Calculated properties

ordered Hf0.5Ti0.5MoO4 in #3 by GGA-PBE -> ρ 5.837 g cm⁻³, average nearest-neighbor distance 2.001 Å, lattice parameter a 5.582 Å, lattice constant b 5.587 Å, length of lattice vector c 5.702 Å, angle β between the conventional lattice vectors a and c 119.1 °
YInGeMoS8 in #119 by GGA-PBEsol -> ρ 3.644 g cm⁻³, average nearest-neighbor distance 2.292 Å, lattice parameter a 8.658 Å, length of lattice vector c 7.646 Å, average distance between Y and its 8 nearest neighbours 2.743 Å, average distance between In and its 8 nearest neighbours 2.856 Å
BiAsAl2O6 in #6 by GGA-PBE -> ρ 6.173 g cm⁻³, average nearest-neighbor distance 1.879 Å, average distance between Bi and its 3 nearest neighbours 2.272 Å, average distance between As and its 3 nearest neighbours 1.871 Å
Tl3GaAl4 in #166 by GGA-PBEsol -> ρ 7.609 g cm⁻³, average nearest-neighbor distance 3.108 Å, lattice parameter a 6.283 Å, length of lattice vector c 15.14 Å, average distance between Ga and its 12 nearest neighbours 3.125 Å, average distance between Tl and its 12 nearest neighbours 3.125 Å
In2Ga2AsN3 in #6 by GGA-PBEsol -> ρ 6.407 g cm⁻³, average nearest-neighbor distance 2.086 Å, lattice parameter a 5.923 Å, lattice constant b 3.411 Å, length of lattice vector c 6.240 Å, angle β between the conventional lattice vectors a and c 92.23 °
ordered Mg1.5Zn1.5Ga0.5Al1.5O6 in #8 by GGA-PBE -> ρ 4.201 g cm⁻³, average nearest-neighbor distance 1.942 Å, lattice parameter a 27.74 Å, lattice constant b 3.187 Å, length of lattice vector c 5.482 Å, angle β between the conventional lattice vectors a and c 93.83 °
Tl3AsSe2S in #8 by GGA-PBE -> ρ 6.692 g cm⁻³, average nearest-neighbor distance 2.641 Å, lattice parameter a 7.862 Å, lattice constant b 10.07 Å, length of lattice vector c 6.369 Å, angle β between the conventional lattice vectors a and c 120.2 °
Ni4BiAs3P4 in #1 by GGA-PBEsol -> ρ 7.251 g cm⁻³, average nearest-neighbor distance 2.289 Å, lattice parameter a 5.658 Å, lattice constant b 5.662 Å, length of lattice vector c 5.670 Å, average distance between As and its 4 nearest neighbours 2.409 Å